Simulation summary

## half-Heusler MgNiBi [F-43m]
PBEsol results
density of states within about 0.2 eV of the Fermi energy: 0.481 states/eV per atom
average electron speed at the Fermi level: 6.778 10⁵ m/s
Hill-averaged shear modulus G$_H$: 38.95 GPa
aggregate Young's modulus Y (VRH): 99.74 GPa
elastic modulus C$_{11}$: 132.4 GPa
elastic modulus C$_{12}$: 47.38 GPa

## Li$_2$AlZn [F$\bar{4}$3m, No. 216], 1 + 1 superlattice
PET-MAD-S 1.6 (machine-learned potential) results
Hill-averaged shear modulus G$_H$: 42.77 GPa
aggregate Young's modulus Y (VRH): 96.36 GPa
max. Γ phonon freq. (computed cell): 408.3 1/cm
ν (Hill average): 0.127
longitudinal sound velocity v$_l$ (polycrystalline): 5.781 km s⁻¹
polycrystalline shear wave velocity: 3.780 km s⁻¹

## InAuAgSn [P3m1]
PET-MAD-S 1.6 (machine-learned potential) results
formation energy: -0.1 eV per atom

## GaAl2P3 [Imm2]
PET-OMAD-S+D3(BJ) (machine-learned potential) results
cell volume per atom: 20 A^3/atom